Calculated properties

compound  system  theory  remark  C-F separation at the saddle point for the dissociating bond [Å]  magnitude of the TS imaginary frequency with the slab atoms held fixed [cm^-1]  net atomic Bader charges summed over the adsorbate in the transition state [e]  ΔE_ZPE‡ for the forward reaction [eV]
reaction hfac* → CF2C(O)CHC(CF3)O* + F* on Al-terminated θ-CuAl2(001)  hfac: hexafluoroacetylacetonate  rev-vdW-DF2  -  1.66  376  -2.86  -0.02
F-transfer step from adsorbed CHC(CF)O to the Cu(111) surface, CHC(CF)O* → CHC(C)O* + F*  -  rev-vdW-DF2  -  2.03  258  -1.37  -0.08
the reaction CFC(O)O* → CC(O)O* + F* on Rh(211)  -  rev-vdW-DF2  -  1.86  331  -1.11  -0.06
the reaction CH3F* → CH3* + F* on Ni/Si-terminated NiSi(111)  -  rev-vdW-DF2  a structure isn't fully relaxed  1.84  384  -0.40  -0.09
the reaction CF2O* → CFO* + F* on Co(0001)  -  rev-vdW-DF2  -  1.66  217  -0.96  -0.03
CF_ad → Cad + F_ad on the (110) surface of Mo  -  rev-vdW-DF2  -  1.71  288  -1.38  -0.04
CH3F* → CH3* + F* on the Si-terminated NiSi2(111) surface  -  rev-vdW-DF2  a structure isn't fully relaxed  1.85  406  -0.42  -0.09